First-principles data

According to r2SCAN+SOC, AuCu<sub>2</sub>SiS<sub>4</sub>(100) [I-42m] (film thickness 10.7 Å) has a density of states within about 0.2 eV of the Fermi level of 0.603 states/eV per atom.

According to DSH, the point defect Hg<sub>In</sub> in delafossite AgInO<sub>2</sub> (1 out of 7) has a calculated gap between filled and empty levels of 0.000 eV.

According to hybrid DFT (HSE06), the neutral point defect V<sub>Ag</sub> in ordered AgSn<sub>0.5</sub>Si<sub>0.5</sub>Te<sub>2</sub> [Fmm2] (supercell size: 32 atoms, reference: pure elements) (remark: doubtful: it includes the strain energy of another functional's geometry) has a formation energy of 0.60 eV.

At the DFT (PBEsol) level, the (100) surface of MoRh4Pt4 [I4/mmm] (4.1 Å film) shows a density of states within about 0.2 eV of the Fermi level of 1.917 states/eV per atom.

At the HISS+SOC level, ordered Cd<sub>0.25</sub>Zn<sub>0.75</sub>Te(010) [Cm] (film thickness 4.4 Å) shows a calculated smallest direct gap of 3.263 eV.

According to DFT (PBEsol), a neutral Sb-on-S antisite (site 3 of 4) in a sheet of Sb6S4Se2Te3 (30-atom cell, from the pure elements) has a formation energy of 1.18 eV.

At the evGW0@r2SCAN level, vacancy-ordered double perovskite Rb2PtCl6 shows a calculated widest gap near the Fermi level of 4.825 eV and a calculated gap between filled and empty levels of 4.825 eV.

According to DFT (r2SCAN), the point defect Ga<sub>Al</sub> (site 2 of 2) in BaAl<sub>4</sub>O<sub>7</sub> [Pmn2<sub>1</sub>] (12.5% Ga doping) has an onset of strong absorption (10 per μm) of 6.260 eV, a reflectance at 589 nm of 6.710 %, a refractive index at 589 nm of 1.699, an extinction coefficient at 589 nm of 0.000, a refractive index at 193 nm of 2.062 and an extinction coefficient at 193 nm of 0.192.